| formula | symmetry | functional | ε_∞ | lowest Γ-point optical vibrational wavenumber [cm^-1] | highest zone-centre vibrational frequency including the LO shift [cm^-1] |
|---|---|---|---|---|---|
| LuPaO4 | P4/mmm | DFT-r2SCAN | 5.08 | 111 | 636 |